Calculated properties

r2SCAN+D3(BJ) run on C7H8P4Te (P21) finished: volume per atom = 13 Å³/atom